Crystal & System & Theory & Remark & Result \\
\hline
gaseous SeO2Br & name: bromodioxoselenium & binary-encounter-Bethe (BEB) theory on G0W0 levels//ωB97X-D3(BJ) & this method missed its lab check & peak total electron-impact ionization cross section 10.3 Å² \\
gaseous SiF4(NH3) & name: amminetetrafluorosilicon & binary-encounter-Bethe (BEB) theory on G0W0 levels//ωB97X-D3(BJ) & this method missed its lab check & peak total electron-impact ionization cross section 9.82 Å² \\
gaseous AlCl2(NEtMe) & name: dichloro(ethylmethylamido)aluminium & binary-encounter-Bethe (BEB) theory on Hartree-Fock orbitals with an ωB97M-V threshold & this method missed its lab check & peak total electron-impact ionization cross section 18.6 Å² \\
gaseous PMe2(NHtBu) & name: (tert-butylamino)dimethylphosphine & binary-encounter-Bethe (BEB) theory on Hartree-Fock orbitals with an ωB97M-V threshold & this method missed its lab check & peak total electron-impact ionization cross section 22.1 Å² \\
gaseous B2Br4 & name: diboron tetrabromide & binary-encounter-Bethe (BEB) theory on G0W0 levels//ωB97X-D3(BJ) & this method missed its lab check & peak total electron-impact ionization cross section 20.3 Å² \\
gaseous Ti(NCO)4 & name: tetrakis(isocyanato)titanium & binary-encounter-Bethe (BEB) theory on G0W0 levels//ωB97X-D3(BJ) & not checked against measurements & peak total electron-impact ionization cross section 21.3 Å²; electron energy at the peak of the ionization cross section 92 eV \\
gaseous GeMe2(NH2)2 & name: diaminodimethylgermane & binary-encounter-Bethe (BEB) theory on Hartree-Fock orbitals with an ωB97M-V threshold & this method missed its lab check & peak total electron-impact ionization cross section 14.2 Å² \\
gaseous LaHCl2 & name: dichlorohydridolanthanum & binary-encounter-Bethe (BEB) theory on G0W0 levels//ωB97X-D3(BJ) & not checked against measurements & peak total electron-impact ionization cross section 13.6 Å²; electron energy at the peak of the ionization cross section 64 eV \\
gaseous POCl & name: chlorooxophosphorus & binary-encounter-Bethe (BEB) theory on Hartree-Fock orbitals with an ωB97M-V threshold & this method missed its lab check & peak total electron-impact ionization cross section 7.01 Å² \\
gaseous InF3(CO) & name: carbonyltrifluoroindium & binary-encounter-Bethe (BEB) theory on Hartree-Fock orbitals with an ωB97M-V threshold & this method missed its lab check & peak total electron-impact ionization cross section 8.77 Å² \\
gaseous InMe(OMe)2 & name: dimethoxo(methyl)indium & binary-encounter-Bethe (BEB) theory on G0W0 levels//ωB97X-D3(BJ) & this method missed its lab check & peak total electron-impact ionization cross section 17.6 Å² \\
gaseous SiCl(OH) & name: chloro(hydroxo)silicon & binary-encounter-Bethe (BEB) theory on G0W0 levels//ωB97X-D3(BJ) & this method missed its lab check & peak total electron-impact ionization cross section 8.51 Å² \\
gaseous Ta(NEt)H3 & name: (ethylimido)trihydridotantalum & binary-encounter-Bethe (BEB) theory on G0W0 levels//ωB97X-D3(BJ) & not checked against measurements & peak total electron-impact ionization cross section 14.7 Å²; electron energy at the peak of the ionization cross section 69 eV \\
gaseous NbF5(py) & name: pentafluoro(pyridine)niobium & binary-encounter-Bethe (BEB) theory on G0W0 levels//ωB97X-D3(BJ) & not checked against measurements & peak total electron-impact ionization cross section 21.9 Å²; electron energy at the peak of the ionization cross section 96 eV \\
gaseous Y(SH)2 & name: bis(sulfanyl)yttrium & binary-encounter-Bethe (BEB) theory on G0W0 levels//ωB97X-D3(BJ) & not checked against measurements & peak total electron-impact ionization cross section 14.7 Å²; electron energy at the peak of the ionization cross section 56 eV \\
gaseous HfCp2Me & name: bis(cyclopentadienyl)(methyl)hafnium & binary-encounter-Bethe (BEB) theory on G0W0 levels//ωB97X-D3(BJ) & not checked against measurements & peak total electron-impact ionization cross section 33.8 Å²; electron energy at the peak of the ionization cross section 68 eV \\
gaseous Si(NCO)3 & name: tris(isocyanato)silicon & binary-encounter-Bethe (BEB) theory on G0W0 levels//ωB97X-D3(BJ) & this method missed its lab check & peak total electron-impact ionization cross section 16.0 Å² \\
gaseous AlMe(OSiMe3) & name: methyl(trimethylsiloxo)aluminium & binary-encounter-Bethe (BEB) theory on Hartree-Fock orbitals with an ωB97M-V threshold & this method missed its lab check & peak total electron-impact ionization cross section 19.1 Å² \\
gaseous ZrCl(NH2) & name: amidochlorozirconium & binary-encounter-Bethe (BEB) theory on G0W0 levels//ωB97X-D3(BJ) & not checked against measurements; a ground state's spin is unsure & peak total electron-impact ionization cross section 12.5 Å²; electron energy at the peak of the ionization cross section 64 eV \\
gaseous TeCl(OtBu) & name: (tert-butoxo)chlorotellurium & binary-encounter-Bethe (BEB) theory on G0W0 levels//ωB97X-D3(BJ) & this method missed its lab check & peak total electron-impact ionization cross section 21.9 Å² \\
gaseous SnMeI & name: iodo(methyl)tin & binary-encounter-Bethe (BEB) theory on Hartree-Fock orbitals with an ωB97M-V threshold & this method missed its lab check & peak total electron-impact ionization cross section 13.0 Å² \\
gaseous Ge(SMe)4 & name: tetrakis(methanethiolato)germane & binary-encounter-Bethe (BEB) theory on Hartree-Fock orbitals with an ωB97M-V threshold & this method missed its lab check & peak total electron-impact ionization cross section 29.9 Å² \\
gaseous Hf(OiPr) & name: isopropoxohafnium & binary-encounter-Bethe (BEB) theory on G0W0 levels//ωB97X-D3(BJ) & not checked against measurements & peak total electron-impact ionization cross section 17.3 Å²; electron energy at the peak of the ionization cross section 64 eV \\
gaseous GaMe(nPr) & name: methyl(propyl)gallium & binary-encounter-Bethe (BEB) theory on G0W0 levels//ωB97X-D3(BJ) & this method missed its lab check & peak total electron-impact ionization cross section 16.0 Å² \\
gaseous SnOCl & name: chlorooxotin & binary-encounter-Bethe (BEB) theory on G0W0 levels//ωB97X-D3(BJ) & this method missed its lab check & peak total electron-impact ionization cross section 8.92 Å² \\
gaseous Ni(allyl) & name: (allyl)nickel & binary-encounter-Bethe (BEB) theory on G0W0 levels//ωB97X-D3(BJ) & not checked against measurements & peak total electron-impact ionization cross section 13.4 Å²; electron energy at the peak of the ionization cross section 82 eV \\
gaseous B(NH2)(NHtBu)2 & name: aminobis(tert-butylamino)borane & binary-encounter-Bethe (BEB) theory on G0W0 levels//ωB97X-D3(BJ) & this method missed its lab check & peak total electron-impact ionization cross section 33.7 Å² \\
gaseous CF3CH2CHF2 & name: 1,1,1,3,3-pentafluoropropane & binary-encounter-Bethe (BEB) theory on G0W0 levels//ωB97X-D3(BJ) & this method missed its lab check & peak total electron-impact ionization cross section 11.4 Å² \\
gaseous V(SiMe3)Cl3 & name: trichloro(trimethylsilyl)vanadium & binary-encounter-Bethe (BEB) theory on G0W0 levels//ωB97X-D3(BJ) & not checked against measurements & peak total electron-impact ionization cross section 27.0 Å²; electron energy at the peak of the ionization cross section 70 eV \\
gaseous pyrrole & - & binary-encounter-Bethe (BEB) theory on G0W0 levels//ωB97X-D3(BJ) & this method missed its lab check & peak total electron-impact ionization cross section 12.1 Å² \\